Simulation summary

MoTa5W6 (space group Immm) | DFT-r2SCAN | lattice constant a 4.551 angstrom | cell length b 6.428 angstrom | unit-cell parameter c 13.62 angstrom | theoretical density 17.54 g/cm³ | average nearest-neighbor distance 2.768 angstrom | closest atom–atom distance 2.756 angstrom
RuSbZr (space group F-43m), Ge_{Sb}, 1 in 8 | DFT-r2SCAN | lattice constant a 6.292 angstrom | doped-site bond distance d_avg, averaged over the 4 nearest neighbours 2.696 angstrom | lattice volume change on a per-atom basis -1.049 %
La12Ag12BiSb11 (space group P31m) | DFT-r2SCAN | lattice constant a 8.184 angstrom | unit-cell parameter c 17.06 angstrom
TaAs (space group I41md), Ca substituting for Ta, 1 in 18 | DFT-r2SCAN | lattice constant a 3.464 angstrom | unit-cell parameter c 11.77 angstrom | doped-site bond distance d_avg, averaged over the 6 nearest neighbours 2.714 angstrom | lattice volume change on a per-atom basis 1.694 %
Al3CuTi2 (space group P3m1) | DFT-r2SCAN | lattice constant a 2.837 angstrom | unit-cell parameter c 13.28 angstrom
AlIn4Mg5 (space group P4/mmm) | DFT-r2SCAN | lattice constant a 3.198 angstrom | unit-cell parameter c 21.46 angstrom | theoretical density 4.598 g/cm³ | average nearest-neighbor distance 3.098 angstrom | closest atom–atom distance 3.003 angstrom
ilmenite-type O3SnZn, Sc_{Zn}, 1 in 8 | DFT-r2SCAN | lattice constant a 5.330 angstrom | unit-cell parameter c 14.16 angstrom | doped-site bond distance d_avg, averaged over the 6 nearest neighbours 2.135 angstrom | lattice volume change on a per-atom basis 1.865 %
Al2CuGaHf3Rh2 (space group Cm) | DFT-r2SCAN | lattice constant a 7.207 angstrom | cell length b 12.42 angstrom | unit-cell parameter c 3.313 angstrom
CGe11 (space group C2) | DFT-r2SCAN | lattice constant a 8.161 angstrom | cell length b 8.083 angstrom | unit-cell parameter c 7.001 angstrom
Al5RuTi (space group P4/mmm) | DFT-r2SCAN | lattice constant a 4.113 angstrom | unit-cell parameter c 6.625 angstrom
Cs2NaTbCl6 (space group Fm-3m) | DFT-PBEsol | lattice constant a 10.68 angstrom [experiment: a = 10.767 Å (elpasolite (cubic K2NaAlF6 type), powder X-ray diffraction)]
AlB2 (space group P6/mmm), Co substituting for Al, 1 in 18 | DFT-r2SCAN | lattice constant a 2.993 angstrom | unit-cell parameter c 3.243 angstrom | doped-site bond distance d_avg, averaged over the 12 nearest neighbours 2.373 angstrom | lattice volume change on a per-atom basis -0.755 %
pyrite-type N2Pd, As_{Pd}, 6.25% As | DFT-r2SCAN | lattice constant a 4.987 angstrom | lattice volume change on a per-atom basis -4.004 %
HfN8Ti7 (space group Cmmm) | DFT-r2SCAN | lattice constant a 6.055 angstrom | cell length b 8.547 angstrom | unit-cell parameter c 6.051 angstrom
orthorhombic LaInO3 (space group Pnma), Lu substituting for La, 1 in 8 | DFT-r2SCAN | lattice constant a 5.927 angstrom | cell length b 8.236 angstrom | unit-cell parameter c 5.696 angstrom | doped-site bond distance d_avg, averaged over the 8 nearest neighbours 2.520 angstrom | lattice volume change on a per-atom basis -1.234 %
CdGa2Se2Te2 (space group P1) | DFT-r2SCAN | lattice constant a 5.993 angstrom | cell length b 6.059 angstrom | unit-cell parameter c 7.007 angstrom
CoGe4Ir (space group P4/mmm) | DFT-r2SCAN | lattice constant a 4.035 angstrom | unit-cell parameter c 5.871 angstrom
N2PbS2 (space group P2_12_12_1), Se_{S} (1-fold site), 1 in 16 | r2SCAN+rVV10 | lattice constant a 4.143 angstrom | cell length b 7.489 angstrom | unit-cell parameter c 12.72 angstrom | mean shortest interatomic distance from the doping site 1.875 angstrom | lattice volume change on a per-atom basis 1.006 %
Z phase (CrNNb), vanadium at the Nb position, 12.5% V | DFT-r2SCAN | lattice constant a 2.990 angstrom | unit-cell parameter c 7.333 angstrom | doped-site bond distance d_avg, averaged over the 5 nearest neighbours 2.132 angstrom | lattice volume change on a per-atom basis -1.590 %
Cd4Hg3Te7 (space group P1) | DFT-r2SCAN | lattice constant a 4.649 angstrom | cell length b 10.37 angstrom | unit-cell parameter c 11.37 angstrom
Al2Y3Zn (space group P4/mmm) | DFT-r2SCAN | lattice constant a 3.552 angstrom | unit-cell parameter c 11.01 angstrom
BCu2Rh4Sc2 (space group I4/mmm), Ga_{B}, 1 in 4 | DFT-r2SCAN | lattice constant a 5.795 angstrom | unit-cell parameter c 7.527 angstrom | doped-site bond distance d_avg, averaged over the 6 nearest neighbours 2.302 angstrom | lattice volume change on a per-atom basis 3.282 %
BrK (space group R3m) | DFT-HSE06 | lattice constant a 4.607 angstrom | unit-cell parameter c 24.28 angstrom | theoretical density 2.657 g/cm³ | average nearest-neighbor distance 3.326 angstrom | mean K–neighbor distance (6 nearest neighbors) 3.342 angstrom [experiment: BrK (NaCl type, Fm-3m): density = 2.75 g/cm³ (293 K, X-ray)]
NbPd6Pt2 (space group C2/m) | DFT-r2SCAN | lattice constant a 11.76 angstrom | cell length b 3.911 angstrom | unit-cell parameter c 6.242 angstrom | theoretical density 13.65 g/cm³ | average nearest-neighbor distance 2.741 angstrom | angle β between the conventional lattice vectors a and c 108.1 degrees
CoRhSi2Sr (space group I-4m2) | DFT-r2SCAN | lattice constant a 4.022 angstrom | unit-cell parameter c 10.68 angstrom
Ruddlesden-Popper Ba2O4Zr (space group I4/mmm), Ce_{Ba}, 1 in 10 | DFT-PBEsol | lattice constant a 4.182 angstrom | unit-cell parameter c 13.12 angstrom | doped-site bond distance d_avg, averaged over the 9 nearest neighbours 2.706 angstrom | lattice volume change on a per-atom basis -1.023 %
Ga3Pt4SbSr2 (space group P-4m2) | DFT-r2SCAN | lattice constant a 4.515 angstrom | unit-cell parameter c 10.11 angstrom
Ge4SnTe5 (space group Cm), Sb_{Te} (site 5 of 5), 1 in 15 | DFT-PBEsol | lattice constant a 7.451 angstrom | cell length b 4.189 angstrom | unit-cell parameter c 17.35 angstrom | doped-site bond distance d_avg, averaged over the 6 nearest neighbours 2.887 angstrom | lattice volume change on a per-atom basis -1.152 %
Ca5Pt2 (space group P-1), Sc substituting for Ca (10-fold site), 1 in 20 | DFT-r2SCAN | lattice constant a 6.663 angstrom | cell length b 7.594 angstrom | unit-cell parameter c 8.628 angstrom | doped-site bond distance d_avg, averaged over the 2 nearest neighbours 2.658 angstrom | lattice volume change on a per-atom basis -1.135 %
N5Sc4Ti (space group I4/mmm) | DFT-r2SCAN | lattice constant a 3.143 angstrom | unit-cell parameter c 22.16 angstrom
AgInY4 (space group P4/mmm) | DFT-r2SCAN | lattice constant a 3.585 angstrom | unit-cell parameter c 13.17 angstrom
hcp Ag, Al_{Ag}, 1 in 36 | DFT-r2SCAN | lattice constant a 2.901 angstrom | unit-cell parameter c 4.738 angstrom | doped-site bond distance d_avg, averaged over the 12 nearest neighbours 2.874 angstrom | lattice volume change on a per-atom basis -0.481 %